First-principles data

crystal	space group	case	method	formation enthalpy [eV atom⁻¹]
BeHf6N4	R-3m	-	DFT-r2SCAN	-1.37
KSbO2	C2/c	-	DFT-r2SCAN	-1.65
MgZr2Cu	P4/mmm	-	DFT-r2SCAN	0.00
Cu2CdGeTe2S2	Fmm2	-	r2SCAN+rVV10	-0.31
Ni3Zn	I4/mmm	-	DFT-r2SCAN	-0.11
V2GaN	P6_3/mmc	-	DFT-PBEsol	-0.90
β-HgB4O7	-	-	DFT-HSE06	-2.10
IrCu63	Fm-3m	without spin polarization	DFT-r2SCAN	0.00
KLiTe	P4/nmm	-	DFT-r2SCAN	-1.27
TiAu2	I4/mmm	-	DFT-r2SCAN	-0.48
Nb4AlC3 MAX phase	-	-	DFT-PBEsol	-0.64
ordered Sc0.5Ga0.5N	P3m1	-	DFT-r2SCAN	-1.23